Computed values

| Compound | Space group | Case | Method | Migration barrier for interstitial H in all three directions, by HSE06 [eV] |
|---|---|---|---|---|
| Na2DyTcO6 (sodium dysprosium technetium oxide) | P2_1/c, no. 14 | ion: H, by: interstitial, directions: 3 | a search for hops corrected in HSE06 (with a learned potential, which alone relaxed some or all structures) | 0.44 |
| Mg5Zn3O8 (magnesium zinc oxide) | P4/mmm, no. 123 | ion: H, by: interstitial, directions: 3 | a search for hops corrected in HSE06 (with a learned potential, which alone relaxed some or all structures) | 0.45 |